{"compound": "Sr3MnO4", "space_group": "#29", "method": "DFT (r2SCAN)", "volume [A^3/atom]": 16.1}
{"compound": "GaAl4N5", "space_group": "#4", "method": "DFT (r2SCAN)", "ρ [g cm⁻³]": 3.88, "decomposition energy (negative if stable) [meV per atom]": 2, "cohesive energy (E_coh) [eV atom⁻¹]": 5.55}
{"compound": "Li2CrVO4", "space_group": "I-4m2", "method": "r2SCAN+U", "ρ [g cm⁻³]": 4.35}
{"compound": "boron bismuthide", "space_group": "#2", "method": "r2SCAN+rVV10", "volume [A^3/atom]": 21.2}
{"compound": "CsRb5Te3", "space_group": "#62", "method": "HSEsol", "calculated Eg [eV]": 2.41}
{"compound": "ZrFe5Ge", "space_group": "P63/mmc", "method": "DFT (r2SCAN)", "site magnetic moment (max.) [μB]": 2.76, "magnetization [T]": 0.00, "absolute spin polarisation at the Fermi level [%]": 0.00, "energy by which FM order is favored over the best competing order [meV per magnetic atom]": -9}
{"compound": "ZnInMoO4", "space_group": "#74", "system": "start: HSE06", "method": "spin-polarised G₀W₀@HSE06 (with r2SCAN+U's spin-orbit coupling added)", "HSE06+G0W0 band gap with spin-orbit coupling [eV]": 2.23, "energy separation between spin-up and spin-down conduction band minima from one-shot GW on HSE06 with spin-orbit interaction [eV]": 0.00, "HSE06+G0W0+SOC energy of the lowest empty d level relative to the conduction band minimum [eV]": 1.70}
{"compound": "(112) Mn2BeAs2 surface", "space_group": "#137", "method": "DFT (r2SCAN)", "surface energy per unit area [J/m²]": 0.80}
{"compound": "Y5N4", "space_group": "#139", "method": "DFT (r2SCAN)", "formation energy per atom [eV atom⁻¹]": -1.70}
{"compound": "AgClF", "space_group": "P41", "method": "DFT (r2SCAN)", "maximum altermagnetic splitting ΔE_max [eV]": 0.27, "mean altermagnetic spin-splitting energy ⟨ΔE⟩ [eV]": 0.095, "energy gain of the most stable altermagnetic configuration over the lowest non-altermagnetic one [meV per magnetic atom]": -2.5}
{"compound": "LiAgFeNbO5", "space_group": "#29", "method": "DFT (r2SCAN)", "spin-spiral energy gain over the lowest collinear state [meV per magnetic atom]": 9.1, "departure from collinearity between the closest mutually rotated neighbouring moments in the spiral [deg]": 89}
{"compound": "LiCuAl2Te4", "space_group": "#82", "system": "light: 450, lifetime: 1, gap: HSE06, bands: semilocal", "method": "a photovoltaic cell's simulation (drift-diffusion, with HSE06's gap and AMSET on r2SCAN's bands)", "optical-to-electrical conversion efficiency under 450 nm laser irradiation [%]": 61.0, "open-circuit voltage under 450 nm laser illumination [V]": 1.96, "short-circuit current density Jsc normalized to laser irradiance at 450 nm [mA/W]": 359, "PV cell fill factor under monochromatic laser light at 450 nm [%]": 87}